Computed values

clean Co(0001), reaction Hf(NMe2)4 → Hf(NMe2)3* + NMe2* (Hf(NMe2)4 = tetrakis(dimethylamido)hafnium) at a full inhibitor layer of bis(dimethylamino)dimethylsilane (bound by SiMe2(NMe2)2 → SiC6H17N2* + ½ H2; 0.7 per nm²), 1.47 nm² cell; r2SCAN+rVV10 (remark: an unconfirmed saddle; the inhibitors move aside, over an unknown barrier); Bader charge of the reacting Co atom at the transition state 0.22 e; Bader charge of the reacting Hf atom at the transition state 2.24 e; Bader charge of the reacting N atom at the transition state -1.11 e